Computed values

Fe5Ti3O12 [P1] was studied in r2SCAN+U, where its maximum atomic magnetic moment μ_max equals 3.92 μ_B, its magnetization equals 0.67 T and its energy gain of the FM state over the most stable alternative spin configuration equals -68 meV per magnetic atom. MnO [Amm2] was studied in r2SCAN+U, where its maximum atomic magnetic moment μ_max equals 4.19 μ_B, its magnetization equals 0.00 T and its energy gain of the FM state over the most stable alternative spin configuration equals -141 meV per magnetic atom. In the lab, MnO (Fm-3m) shows an ordered moment of 4.79 μB (for Mn). Na4Fe7O12 [C2] was studied in r²SCAN, where its maximum atomic magnetic moment μ_max equals 3.84 μ_B, its magnetization equals 0.00 T and its energy gain of the FM state over the most stable alternative spin configuration equals -65 meV per magnetic atom. Within r2SCAN+U, Cs2MgCrF6 [P4/mmm] is found to have a maximum atomic magnetic moment μ_max of 3.22 μ_B, a magnetization of 0.00 T and an energy gain of the FM state over the most stable alternative spin configuration of -5 meV per magnetic atom. Within r²SCAN, AgPd2F6 [P42/mnm] is found to have a maximum atomic magnetic moment μ_max of 1.30 μ_B, a magnetization of 0.09 T, a magnitude of the spin polarisation P at the Fermi energy of 100 % and an energy gain of the FM state over the most stable alternative spin configuration of -68.3 meV per magnetic atom. gamma-LiFeO2 [I41/amd] was studied in PBE, where its maximum atomic magnetic moment μ_max equals 3.55 μ_B, its magnetization equals 0.00 T and its energy gain of the FM state over the most stable alternative spin configuration equals -192 meV per magnetic atom. Measurements on it find an ordered moment of 4.5 μB (tetragonal, for Fe, 77 K). Within r2SCAN+rVV10, Ga2CrSbTe3 [R3m] (remark: the magnetic order is undecided) is found to have a maximum atomic magnetic moment μ_max of 3.24 μ_B, a magnetization of 0.18 T and an energy gain of the FM state over the most stable alternative spin configuration of -0.2 meV per magnetic atom. KCuCl3 [C2/m] was studied in r2SCAN+rVV10, where its maximum atomic magnetic moment μ_max equals 0.41 μ_B, its magnetization equals 0.00 T and its energy gain of the FM state over the most stable alternative spin configuration equals -48.8 meV per magnetic atom. Within PBE, ZrTiF6 [Fm-3m] is found to have a maximum atomic magnetic moment μ_max of 1.14 μ_B, a magnetization of 0.17 T, a magnitude of the spin polarisation P at the Fermi energy of 100 % and an energy gain of the FM state over the most stable alternative spin configuration of 3 meV per magnetic atom. ThFe8Be4 [I4/mmm] was studied in r²SCAN, where its maximum atomic magnetic moment μ_max equals 2.59 μ_B, its magnetization equals 1.37 T, its magnitude of the spin polarisation P at the Fermi energy equals 24 % and its energy gain of the FM state over the most stable alternative spin configuration equals 57 meV per magnetic atom. Sm3Y3MoTe2 [P-62m] was studied in r²SCAN (remark: 4f moments left out; the magnetic order is undecided), where its maximum atomic magnetic moment μ_max equals 0.19 μ_B, its magnetization equals 0.05 T, its magnitude of the spin polarisation P at the Fermi energy equals 11 % and its energy gain of the FM state over the most stable alternative spin configuration equals 2 meV per magnetic atom. Within r²SCAN, Cs12Cu11O12 [C2] (remark: the magnetic order is undecided) is found to have a maximum atomic magnetic moment μ_max of 0.52 μ_B, a magnetization of 0.01 T and an energy gain of the FM state over the most stable alternative spin configuration of 0.0 meV per magnetic atom.